Simulation summary

[r2SCAN+rVV10] antipolar o-HfO2 (100) film (Pbca, freestanding, 2 cation layers thick), indexed on a 10.0 × 5.2 × 5.0 Å cell, bare (remark: not checked against measurements): surface stress along the cell's 5.04 Å edge (positive if tensile) = -3.81 N/m, surface stress perpendicular to the cell's 5.04 Å edge (positive if tensile) = -0.19 N/m, magnitude of the shear surface stress along the cell's 5.04 Å edge = 0.00 N/m